First-principles data

Q: What does PBEsol give for VHf2NbC4 (Cmmm)?
A: The near-Fermi-level density of states (DOS, window half-width ≈ 0.2 eV) is 0.394 states/eV per atom, the arithmetic mean of the Voigt and Reuss shear moduli is 200.5 GPa, the VRH Young's modulus is 483.6 GPa, the Poisson's ratio (Voigt–Reuss–Hill average) is 0.206, the polycrystalline longitudinal sound velocity is 7.253 km/s and the transverse sound velocity v$_t$ of the polycrystalline aggregate is 4.412 km/s.

Q: What does rVV10 give for HgSbP (P3m1)?
A: The near-Fermi-level density of states (DOS, window half-width ≈ 0.2 eV) is 0.185 states/eV per atom and the Fermi-surface average of v$_F$ is 5.323 10⁵ m/s.

Task: estimate the SCAN result for YAuSi (P6$_3$mc) (remark: doubtful).
Answer: near-Fermi-level density of states (DOS, window half-width ≈ 0.2 eV) 0.437 states/eV per atom

Task: estimate the LDA result for Ti2ZrAl5 (I4/mmm).
Answer: near-Fermi-level density of states (DOS, window half-width ≈ 0.2 eV) 0.511 states/eV per atom

Task: estimate the r2SCAN result for Mg3Zr (P4/mmm).
Answer: near-Fermi-level density of states (DOS, window half-width ≈ 0.2 eV) 0.583 states/eV per atom, Fermi-surface average of v$_F$ 5.210 10⁵ m/s, arithmetic mean of the Voigt and Reuss shear moduli 34.18 GPa, VRH Young's modulus 84.59 GPa, single-crystal elastic constant C11 91.59 GPa and single-crystal elastic constant C12 33.88 GPa

Q: What does mBEEF give for LaPtP (P63/mmc)?
A: The near-Fermi-level density of states (DOS, window half-width ≈ 0.2 eV) is 0.338 states/eV per atom.

Q: What does vdW-DF-C09 give for Ta$_2$MoSi$_2$ (P4/mbm)?
A: The near-Fermi-level density of states (DOS, window half-width ≈ 0.2 eV) is 0.573 states/eV per atom.

Task: estimate the PBEsol result for WCdInF$_6$ (P312) (remark: doubtful: a missing or small moment may come from starting with too little spin, or none).
Answer: near-Fermi-level density of states (DOS, window half-width ≈ 0.2 eV) 1.412 states/eV per atom

Task: estimate the MS2 result for LiO$_8$ (C2) (-2.4% biaxial strain in the (001) plane).
Answer: near-Fermi-level density of states (DOS, window half-width ≈ 0.2 eV) 0.248 states/eV per atom

Q: What does SCAN give for Mg$_2$Hf$_2$Pd (I4/mmm)?
A: The near-Fermi-level density of states (DOS, window half-width ≈ 0.2 eV) is 0.967 states/eV per atom.

Task: estimate the r²SCAN+SOC result for SrCu$_2$ (I4$_1$/amd).
Answer: near-Fermi-level density of states (DOS, window half-width ≈ 0.2 eV) 0.408 states/eV per atom

Task: estimate the LDA result for Ag$_2$HgGaF$_6$ (C2/m).
Answer: near-Fermi-level density of states (DOS, window half-width ≈ 0.2 eV) 0.231 states/eV per atom